First-principles data

Crystal & Symmetry & Theory & Result \\
\hline
Zn2SiAs3 & Imm2 & r2SCAN & main component V_zz of the EFG tensor at Zn 4.54 ×10²¹ V/m²; EFG asymmetry parameter η at the Zn site 0.17; absolute value of eQV_zz/h at the zinc nucleus 13.4 MHz; highest NQR transition frequency for Zn 3.99 MHz; main component V_zz of the EFG tensor at Si 0.46 ×10²¹ V/m²; EFG asymmetry parameter η at the Si site 0.49 \\
Ba3MnTi2O9 & P6_3mc & r²SCAN+U shifted to the HSE06 gap & refractive index extrapolated to infinite wavelength 2.22; electronic contribution to the dielectric constant 4.91; RI at 589 nm 2.30; Δn(λ → ∞) 0.012; Δn(589 nm) 0.016; V_d 20 \\
La8IrIn2 & C2/m & r2SCAN & shear modulus 14.5 GPa; elastic modulus (E) 39.1 GPa; Poisson ratio 0.35; density ρ 7.28 g/cm³; K 42.5 GPa; universal anisotropic index 1.4 \\
LuCrOS2 & C2/m & r²SCAN shifted to the HSE06 gap & refractive index at 589 nm in a direction 41° from the a axis 2.94; n(589 nm) at 42° from c 3.16; refractive index n_b at 589 nm 3.43 \\
C5H5CuN3O5 & Pnma & r²SCAN+rVV10 & avg. spin mag. moment per Cu (own + induced) 1 μB \\
CaBe2Ge2-type SrPt2As2 & - & r2SCAN & bulk resistivity times mean free path along the axis where the product is largest 46.0 ×10⁻¹⁶ Ω m² \\
KLi3Fe(C2O4)3 & C2/c & r²SCAN+U & O 2p electron count per atom (filled states) 4.7; occupied O 2p band centre relative to the VBM -4.87 eV \\
RbPrHP3O10 & P-1 & r2SCAN & C11 110 GPa; C12 22.6 GPa; C13 25.4 GPa; C22 52.0 GPa; C23 23.2 GPa; C33 75.9 GPa \\